Computed values

* lead scandium oxide Pb3Sc4O9 in R-3m: HSE06 energy of formation -2.63 eV/atom
* W3Mo3Al2 in Pmm2: PBEsol energy of formation -0.16 eV/atom